Calculated properties

Crystal, Symmetry, System, Method, Remark, Result
C, "Fd-3m, No. 227", "defect pair of a substitutional N impurity and a substitutional Al impurity, charge -1, spin 1/2, about Cs symmetry, nucleus: C with 4 C at 1.52 to 1.56 Å, 4.17 Å from the atom with the most spin, mean of 2 alike", r2SCAN on HSE06 geometries, -, net spin on the atom (in its Voronoi cell) 0.009 electrons
"fluorinated monoclinic HfO2(-111), with 18.3 F per nm²", -, "C atom (bonded to 3 H and O) of intact adsorbed SiMe3(OMe), coverage 0.76 per nm²", r2SCAN+rVV10, "the surface is metastable, as it has a lower form; a bond of the surface opens", shortest bond length C-H 1.08 Å; longest bond length C-H 1.09 Å; bond length C-O 1.47 Å; height above the adsorbate-free surface's top heavy atom 1.5 Å
amorphous In-Zn-O with In:Zn = 1:5, -, "In atom (neighbours O at 2.12, 2.12, 2.21, 2.22, 2.30 and 2.33 Å; nearest metal Zn at 2.97 Å; 4.78 Å from the defect) at an O vacancy with one H 2.1 Å away (charge 0; as H on metal; the missing O was bonded to 4 Zn; the metals nearest to the vacant site are Zn at 1.9 Å, Zn at 2.0 Å, Zn at 2.1 Å, Zn at 2.4 Å and Zn at 2.7 Å)", DFT-r2SCAN, not checked against measurements; a learned potential made the glass; it may ionize in a larger cell; this method's Ga and In couplings were 30 to 70% too small in two measured radicals; the isotropic part lacks core polarization; this form is never the stable one in HSE06, isotropic ¹¹⁵In hyperfine coupling 149 MHz; principal ¹¹⁵In hyperfine value (smallest in size) 149 MHz; principal ¹¹⁵In hyperfine value (middle in size) 149 MHz; principal ¹¹⁵In hyperfine value (largest in size) 150 MHz
an adlayer of Cp on Al-terminated D023-ZrAl3(110), -, 1.47 nm² cell, rev-vdW-DF2, -, work function (2.7 per nm²) 4.08 eV; mean Bader charge per adsorbate (2.7 per nm²) -0.78 e; work function (3.4 per nm²) 4.06 eV; mean Bader charge per adsorbate (3.4 per nm²) -0.76 e; work function (4.1 per nm²) 4.09 eV; mean Bader charge per adsorbate (4.1 per nm²) -0.75 e
"thermal ALD of Mo5Si3 on Si-terminated Mo5Si3(110) from MoF5, then SiCl4, then H2", -, "doses: 10 Pa for 2 s then 100 Pa for 10 s then 100 Pa for 10 s, with 5 s purges", a mean-field microkinetic model on rev-vdW-DF2 (worse than guessing on published processes), "this model missed its lab check; growth from the precursor alone may be false; saturation is unsure, as dense layers rebuild the surface; no growth of Mo5Si3; that may be false, as this functional puts deposition too far uphill; the outcome rests on a by-product's vapour pressure, which is very unsure", net Mo growth per cycle (100 °C) 0.00 atoms/nm²; net Si growth per cycle (100 °C) 0.00 atoms/nm²
amorphous In-Ga oxide (In:Ga = 1:2), -, "O atom (neighbours Ga at 1.84 Å (which has 4 O), In at 2.03 Å (4 O), In at 2.23 Å (4 O); 3.54 Å from the defect) at an O vacancy (charge 0; the missing O was bonded to 1 In and 2 Ga; nearest metals In at 1.6 Å, Ga at 1.7 Å, Ga at 2.4 Å, Ga at 3.2 Å and Ga at 3.7 Å)", HSE06 ΔSCF on r2SCAN geometries, not checked against measurements; a learned potential made the glass, core-level O 1s binding-energy shift (relative to its element's mean in the defect-free film) -0.06 eV
C interstitial near the SiO2/4H-SiC(11-20) interface, -, "host: amorphous SiO2, depth from interface 1: 4.7 Å, coordination at charge +2: 2 O + 1 Si, at charge -2: 1 O + 2 Si", DFT-r2SCAN, one site in one model; includes a wider rearrangement of the stack; not converged with the cell's size; its depth differs with its charge; the same calculation in HSE06 missed its lab check, transition level above valence band of 4H-SiC (0/-1) 2.13 eV
Y in place of Hf at the 180° domain wall on (010) in polar orthorhombic (Pca21) Hf0.5Zr0.5O2, -, "with the tetragonal pattern kept and the polar layers in register, cations ordered in planes that alternate along c, at -1% biaxial strain across the polar axis, charge -1, defect at (0, 0, 0) of the non-polar parent's cell, one defect per 53 Å² of wall", r2SCAN+rVV10, "not checked against measurements; the wall slides freely from some places; the wall is held partway through a step, so it depends on the defects' spacing; uncorrected for its images' field, which can attract the wall", binding energy to the wall (positive if they attract) 0.240 eV
amorphous SiO2 with 4.1×10¹⁴ F atoms/cm², -, "etch step (*O)2SiF2 + Cl2(g) → (*O)SiClF2 + *OCl (Cl2 breaking the Si-O back bond; once the site has reacted with 1 HF), initial Si site coordination: 2 F at 1.56/1.57 Å + 2 O at 1.60/1.60 Å, A_cell = 1.45 nm²", transition-state theory on RPBE//r2SCAN+rVV10, "r2SCAN+rVV10 missed its lab check on barriers; a lower path may exist; one patch of a glass that a learned potential made; one site of one small amorphous model; the surface is metastable, as it has a lower form", "log10 of the rate of crossing the barrier in s⁻¹ (from the gas at 1 Torr, per free site, 25 °C) -63.7; log10 of the rate of crossing the barrier in s⁻¹ (from the gas at 1 Torr, per free site, 250 °C) -35.8; log10 of the rate of crossing the barrier in s⁻¹ (from the gas at 1 Torr, per free site, 600 °C) -20.8"
pristine (110) surface of rutile TiO2, -, "ordered monolayer of the thiol C11H25NS (R-SH → RS* + H*, R = 11-aminoundecyl, H* on a surface anion)", r2SCAN+rVV10 on rev-vdW-DF2 geometries, "this kind of calculation missed its lab check; sensitive to the slab's thickness; at one density or more, not every molecule is bonded to the surface; at one density or more, protons moved, so the layer isn't quite the equation's product", "packing density with the lowest energy per molecule (out of 2.61, 3.49 and 5.23) 2.61 molecules/nm²"
"hydroxylated monoclinic ZrO2(-111), with 4.5 bridging OH per nm²", -, "ordered monolayer of the silanetriol C4H12O3Si (O-H* + R-Si(OH)3 → O-Si(OH)2R* + H2O, R = butyl), 2.25 molecules per nm², 1 per cell", r2SCAN+rVV10 on rev-vdW-DF2 geometries, "not checked against measurements; the silanes aren't cross-linked; protons moved, so the layer isn't quite the equation's product; includes a rearrangement of the surface", "reaction energy per molecule (from the uncoated surface and the gas, negative if favourable) -1.86 eV"
"monoclinic Hf0.5Zr0.5O2, space group P21/c, with Mg on 3.12% and Ta on 6.25% of cation sites", -, "σ = 0, single SQS configuration, Zr15Hf14Ta2MgO64", HSE06 on r2SCAN+rVV10 geometries, not checked against measurements, energy relative to the polar Pca21 phase -64.6 meV per formula unit
CO2 on Ni/Si-terminated NiSi(111) with 8.6 preadsorbed CO per nm², -, slab area 1.16 × 10⁻¹⁴ cm² per cell, rev-vdW-DF2, "the layer rearranges into a higher form than its reference, and a lower one may exist", net Bader charge on the adsorbate -1.43 e; work function change on adsorption 0.38 eV; highest harmonic wavenumber of the adsorbate 1714 cm-1
formation of the VCl2(NiPr2)⁺/Cl⁻ ion pair (cation rearranged) in electron collisions with free VCl3(NiPr2) molecules, -, -, r2SCAN-D4//ωB97X-D3(BJ), not checked against measurements; a ground state's spin is unsure, thermochemical threshold energy at 0 K 7.40 eV
gas-phase dissociation Co(MeCp)(C4H6)⁺ → Co(C4H6) + MeCp⁺, -, ligand: butadiene, ωB97M-V//ωB97X-D3(BJ), not checked against measurements; the double hybrid and the other functionals disagree; a ground state's spin is unsure, dissociation energy at 0 K 5.54 eV
the reaction CH3CH(CH3)OH* → CH3CH(CH3)O* + H* on Ir(111) precovered with 3.1 acac per nm², -, "1.61 nm² cell, acac: acetylacetonate", harmonic transition-state theory on optB88-vdW//rev-vdW-DF2, "the same calculation in rev-vdW-DF2 missed its lab check on clean surfaces' barriers; the layer has a lower arrangement that the search missed; the search may have missed a lower arrangement of the layer; may be too fast, as any rise to the separated fragments isn't counted", "log10 of the forward rate constant in s⁻¹ (200 °C) 3.8; log10 of the forward rate constant in s⁻¹ (300 °C) 5.3; log10 of the forward rate constant in s⁻¹ (400 °C) 6.4; log10 of the reaction probability per collision from the gas (300 °C, if the layer doesn't block it) -8.4"